Calculated properties

When Pb<sub>2</sub>AuPdY<sub>4</sub> in Pm (1:1 superlattice) is calculated with r2SCAN meta-GGA, the mean interatomic distance between palladium and its 9 nearest neighbouring atoms is 3.080 Å and the mean interatomic distance between gold and its 9 nearest neighbouring atoms is 3.129 Å.
When PbPdY<sub>2</sub> in P2<sub>1</sub>/m is calculated with r2SCAN meta-GGA, the mean interatomic distance between palladium and its 9 nearest neighbouring atoms is 3.077 Å.